Calculated properties

We ran PBEsol on Ga5BP6 (Cm) and found that its average electron effective mass is 0.31 m_0.